First-principles data

Task: estimate the hybrid DFT (HSE06) result for free-standing ML InSe containing one (SH)_Se center (remark: depends on the cell's size; not checked against measurements).
Answer: formation energy when neutral (from α-S, H2 gas and solid Se) 1.50 eV

Q: What does hybrid DFT (HSE06) give for F adatom on a freestanding 2H-MoS₂ monolayer (remark: not checked against measurements)?
A: The E_form (neutral, from F₂ gas) is -0.25 eV.

Task: estimate the hybrid DFT (HSE06) result for N_Te in free-standing monolayer 2H-WTe₂ (remark: a lower bound, as the guest's own compounds aren't counted; not checked against measurements).
Answer: E_f (q = 0, W-rich, μ_N from N₂ gas) 0.70 eV and E_f (q = 0, Te-rich, μ_N from N₂ gas) 0.89 eV

Task: estimate the r2SCAN+rVV10 result for substitutional W–Te vacancy complex, with W at the Mo site, in freestanding monolayer 2H-MoTe₂ (remark: not checked against measurements).
Answer: formation energy when neutral (from bcc W, bcc Mo and solid Te) 3.21 eV

Q: What does r2SCAN+rVV10 give for Bi substitutional at the S site of freestanding single-layer 1T-SnS₂ (remark: a lower bound, as the guest's own compounds aren't counted; not checked against measurements)?
A: The Sn-rich formation energy for charge state q = 0, with bismuth supplied from solid Bi is 1.70 eV and the S-rich formation energy for charge state q = 0, with bismuth supplied from solid Bi is 2.39 eV.

Task: estimate the hybrid DFT (HSE06) result for N_Se in free-standing monolayer Janus 2H-WSSe (remark: not checked against measurements).
Answer: neutral defect formation energy referenced to N₂ gas and solid Se 1.45 eV

Task: estimate the r2SCAN+rVV10 result for H adatom on a freestanding 2H-WSe₂ monolayer (remark: the same atoms are lower as another defect; not checked against measurements).
Answer: E_form (neutral, from H₂ gas) 1.97 eV

Q: What does r2SCAN+rVV10 give for Zr_W in free-standing monolayer 2H-WS₂ (remark: a lower bound, as the guest's own compounds aren't counted; not checked against measurements)?
A: The neutral defect formation energy under W-rich conditions, with μ_Zr referenced to hcp Zr is -0.64 eV and the neutral defect formation energy under S-rich conditions, with μ_Zr referenced to hcp Zr is -3.19 eV.

Task: estimate the r2SCAN+rVV10 result for Hf_ad on free-standing ML h-BN (remark: not checked against measurements).
Answer: neutral formation energy referenced to hcp Hf 5.82 eV

Task: estimate the r2SCAN+rVV10 result for O substitutional at the Se site of freestanding single-layer 1T-PtSe₂ (remark: not checked against measurements).
Answer: neutral defect formation energy referenced to O₂ gas and solid Se 0.34 eV

Task: estimate the hybrid DFT (HSE06) result for an adatom of Ag on free-standing monolayer 2H-MoSe2 (remark: not checked against measurements).
Answer: formation enthalpy of the neutral defect with respect to fcc Ag 2.01 eV

Q: What does hybrid DFT (HSE06) give for nickel adatom on free-standing single-layer 1T-HfSe₂ (remark: a hybrid suits the metal reservoir poorly; not checked against measurements)?
A: The formation enthalpy of the neutral defect with respect to fcc Ni is 0.61 eV.

Task: estimate the hybrid DFT (HSE06) result for gold adatom on free-standing single-layer 1T-SnSe₂ (remark: not checked against measurements).
Answer: formation enthalpy of the neutral defect with respect to fcc Au 1.04 eV

Q: What does hybrid DFT (HSE06) give for potassium adatom on free-standing single-layer 1T-HfS₂ (remark: depends on the cell's size; not checked against measurements)?
A: The formation enthalpy of the neutral defect with respect to bcc K is -1.61 eV.

Q: What does r2SCAN+rVV10 give for As substitutional at the S site of freestanding single-layer 1T-ZrS₂ (remark: not checked against measurements)?
A: The neutral defect formation energy (solid arsenic and α-sulfur references) is 3.08 eV.

Q: What does hybrid DFT (HSE06) give for Ge substituting for Sn in free-standing monolayer SnO (remark: a lower bound, as the guest's own compounds aren't counted; not checked against measurements)?
A: The formation energy of the neutral defect under Sn-rich conditions, with μ_Ge referenced to diamond-structure Ge is 0.35 eV and the formation energy of the neutral defect under O-rich conditions, with μ_Ge referenced to diamond-structure Ge is -2.00 eV.